Computed values

Task: estimate the r2SCAN+rVV10 result for the reaction Zn-O + CH3OH → Zn-OCH3 + H-O of one molecule with one Zn-O bond in Zn₂SiO₄ glass (at one 1.94 Å bond picked for a low transition state, with the attacked Zn bonded to 4 O, and the leaving O to 1 Si and 2 Zn at angles of 91° and 164° to the bond) (remark: a learned potential made the glass; other bonds change too; rough, as the saddle's unstable mode wasn't resolved; the attacked bond doesn't fully break; counted from a lower form of the glass).
Answer: zero-point energy (ZPE) contribution to the transition state energy, referenced to the isolated molecule and the empty glass 0.01 eV

Task: estimate the r2SCAN+rVV10 result for the etch step (*NH)2(*O)SiF + HF(g) + NH3(g) → (*NH)2SiF2 + *OH + NH3(g) (HF breaking the Si-O back bond, with NH3 as the proton's relay) on amorphous Si₂N₂O surface bearing 1.7 NH₂ groups, 3.4 OH groups and 3.4 NH groups per square nanometer (at the Si that starts bonded to F at 1.59, O at 1.64, N at 1.69 and N at 1.71 Å, whose 1.64 Å bond breaks, 1.18 nm² cell) (remark: one patch of a glass that a learned potential made; one site of one small amorphous model; the surface is metastable, as it has a lower form).
Answer: ΔE_ZPE of the transition state vs. separated reactants 0.24 eV

Q: What does r2SCAN+rVV10 give for the reaction Na-O + NH3 → Na-NH2 + H-O of one molecule with one Na-O bond in Na₂Si₂O₅ glass (at one 2.27 Å bond picked for a low transition state, with the attacked Na bonded to 4 O, and the leaving O to 1 Si and 3 Na at angles of 88°, 120° and 139° to the bond) (remark: a learned potential made the glass; other bonds change too; rough, as the saddle's unstable mode wasn't resolved; includes a lasting rearrangement of the glass; a higher saddle may lie on the way)?
A: The zero-point energy (ZPE) contribution to the transition state energy, referenced to the isolated molecule and the empty glass is 0.04 eV.

Task: estimate the r2SCAN+rVV10 result for the etch step Cl(g) → Cl (on the site's own Si), with the surface's Ge-Si parted (the first reaction of Cl• near the Si-Si back bond of (*Ge)(*Si)SiCl2; once the site has reacted with 1 Cl2; Ge in place of one of the site's Si neighbours) on Cl-Si(100) surface (2×1, 1 Cl on each dimer atom) (1.18 nm² cell) (remark: includes the strain of a crowded layer; without the halogen atom's spin-orbit coupling).
Answer: ΔE_ZPE of the transition state vs. separated reactants 0.01 eV, zero-point contribution to the adsorption energy of the reactant 0.01 eV and ZPE correction to the reaction energy (separated reactants → product) 0.05 eV